Calculated properties

CH$_{3}$OH* → CH$_{3}$* + OH* on CO-precovered Ir(211) (9.1 CO/nm²), lateral cell area: 1.09 nm² by harmonic transition-state theory on RPBE//rev-vdW-DF2 (remark: only an estimate, as no saddle converged) → log10 of the backward rate constant in s⁻¹ (300 °C, per site at unit coverages) 1.3, log10 of the reaction probability per collision from the gas (300 °C, if the layer doesn't block it) -26.4
fluorine-assisted abstraction SiH$_{4}$* + F* → SiH$_{3}$* + HF* on Ru(0001) precovered with 11.8 F per nm², lateral cell area: 1.02 nm² by harmonic transition-state theory on RPBE//rev-vdW-DF2 (remark: an adsorbed state may be short-lived; the barrier may be too high, as the path starts above the reactants' lowest state; only an estimate, as no saddle converged) → log10 of the backward rate constant in s⁻¹ (300 °C, per site at unit coverages) -11.6
surface step SiH$_{4}$* + I* → SiH$_{3}$* + HI* on Si-terminated tetragonal MoSi$_{2}$(112) with 5.6 I per nm² already adsorbed, lateral cell area: 1.24 nm² by harmonic transition-state theory on RPBE//rev-vdW-DF2 (remark: the surface itself rearranges; the search may have missed a lower arrangement of the layer) → log10 of the backward rate constant in s⁻¹ (300 °C, per site at unit coverages) -1.2
RhCl(CO)$_{2}$* + Al* → Rh(CO)$_{2}$* + AlCl* step on the (111) surface of Rh by harmonic transition-state theory on optB88-vdW//rev-vdW-DF2 (remark: the same calculation in rev-vdW-DF2 missed its lab check on barriers; a ligand is bound by another atom than usual; the saddle is only one stage's, and another may be higher; DFT didn't follow the whole path) → log10 of the backward rate constant in s⁻¹ (300 °C, per site at unit coverages) 4.4